DFT results

crystal  symmetry  system  method  volume [Å³/atom]
gallium antimonide  -  uniaxial strain ∥ [001]: -0.8%  DFT (LDA)  27.7
ordered In0.25Ga0.75Sb  Amm2  at a pressure of 4 GPa  DFT-PBE  29.2